Simulation summary

| compound | case | functional | remark | result |
|---|---|---|---|---|
| a 2-atom Pd cluster on α-cristobalite SiO2(101) with 4.9 F per nm² | lowest form found, unreacted with the surface | GGA-PBEsol | the same calculation in r2SCAN+rVV10 missed its lab check | energy per atom relative to the bulk metal 3.18 eV; binding energy per atom against free atoms (positive if bound) 1.27 eV |
| unmodified nickel (111) | ordered monolayer of the phosphonic acid C18H39O3P (R-PO(OH)2 → RPO3* + H2, R = octadecyl), molecules packed at 3.85 per nm², 1 to a cell | rev-vdW-DF2 | this kind of calculation missed its lab check | monolayer thickness (from the uncoated surface's top atom to the molecules', not counting H) 18.8 Å |
| diffusion of the Co vacancy along the Σ11 (113)[1-10] symmetric tilt grain boundary in fluorite CoSi2 | - | GGA-PBEsol | not checked against measurements | segregation energy from the same defect in bulk CoSi2 (negative if bound) -1.52 eV |
| reaction Mo((CH3)3CN)2Cl2* → Mo((CH3)3CN)Cl2* + (CH3)3CN* on Mo(110) precovered with 5.7 CH3 per nm² | cell cross-section 1.75 nm^2 | harmonic transition-state theory on optB88-vdW//rev-vdW-DF2 | the same calculation in rev-vdW-DF2 missed its lab check on clean surfaces' barriers; a ligand has nearly left the adsorbed molecule; the barrier may be too high, as the path starts above the reactants' lowest state; may be too fast, as any rise to the separated fragments isn't counted | log10 of the forward rate constant in s⁻¹ (200 °C) 1.8; log10 of the forward rate constant in s⁻¹ (300 °C) 3.5; log10 of the forward rate constant in s⁻¹ (400 °C) 4.7 |